Simulation summary

Crystal & Symmetry & System & Functional & Result \\
\hline
Hf$_3$Co$_4$Ge$_4$ & C2/m, monoclinic & point defect W$_\text{Hf}$ (6-fold site), 1 in 9 & PET-OMat-S (machine-learned potential) & substitution energy E$_{sub}$ 2.9 eV \\
(001) PdBiAs surface & P2$_1$3, cubic & 9.5 Å film & SCAN+rVV10 & DOS near E$_F$ (about ±0.2 eV) 0.417 states/eV per atom \\